First-principles data

At the HSE06 level, TaNb4Fe (#12) shows a total magnetic moment per atom of 0.11 Bohr magnetons per atom.
According to r2SCAN, neutral antisite vanadium on the Ti sublattice in TiV5Sb2 (#115) (supercell size: 32 atoms) has an average DOS within approximately ±0.4 eV of the Fermi level of 0.942 states/eV per atom.
According to r2SCAN+rVV10, the (110) surface of SrAgO2 (#12) (film thickness 8.6 Å) has a work function Φ of 5.75 eV.
According to LDA, an Al dopant on a Co site in ScCo (#221) (substitution level 1/16) (remark: doubtful: it includes the strain energy of another functional's geometry) has an energy of substitution of 0.84 eV.